{"compound": "HfSnO4", "space_group": "P2/c", "method": "DFT (PBE)", "mean distance from Sn to its 6 nearest neighbours [Å]": 2.096}
{"compound": "ordered Hf0.5Zr0.5Sn0.5Ge0.5O4", "space_group": "Pm", "method": "DFT (PBEsol)", "mean distance from Sn to its 6 nearest neighbours [Å]": 2.066, "mean distance from Zr to its 6 nearest neighbours [Å]": 2.086}
{"compound": "Sn5Pb3S2Se2Te4", "space_group": "P1", "method": "DFT (PBEsol)", "mean distance from Sn to its 6 nearest neighbours [Å]": 3.062}
{"compound": "ordered Sn0.25Ge0.25Si0.5O2", "space_group": "Pm", "method": "DFT (PBEsol)", "mean distance from Sn to its 6 nearest neighbours [Å]": 2.025, "mean distance from Ge to its 6 nearest neighbours [Å]": 1.893}
{"compound": "Sn5PbCd2Se2Te6", "space_group": "Fmmm", "method": "DFT (PBEsol)", "mean distance from Sn to its 6 nearest neighbours [Å]": 3.078}
{"compound": "Hf3SnSe2S6", "space_group": "C2/m", "method": "r²SCAN+D3(BJ)", "mean distance from Sn to its 6 nearest neighbours [Å]": 2.614, "mean distance from Hf to its 6 nearest neighbours [Å]": 2.577}
{"compound": "Sn2Sb2Se2Te3", "space_group": "Cm", "method": "DFT (PBEsol)", "mean distance from Sn to its 6 nearest neighbours [Å]": 3.037}
{"compound": "ordered Sn0.25Ge0.5Si0.25O2", "space_group": "P-1", "method": "DFT (PBEsol)", "mean distance from Sn to its 6 nearest neighbours [Å]": 2.032}
{"compound": "ordered Al2Sn0.5Si0.5O5", "space_group": "Amm2", "method": "DFT (PBEsol)", "mean distance from Sn to its 6 nearest neighbours [Å]": 2.057}
{"compound": "ZnSnO3", "space_group": "C2/m", "method": "DFT (PBEsol)", "mean distance from Sn to its 6 nearest neighbours [Å]": 2.082}
{"compound": "HfSn3Se3S5", "space_group": "Cm", "method": "PBE+D3(BJ)", "mean distance from Sn to its 6 nearest neighbours [Å]": 2.644, "mean distance from Hf to its 6 nearest neighbours [Å]": 2.592}
{"compound": "SnGe3S5Se3", "space_group": "Cm", "method": "DFT (PBEsol)", "mean distance from Sn to its 6 nearest neighbours [Å]": 2.583, "mean distance from Ge to its 6 nearest neighbours [Å]": 2.483}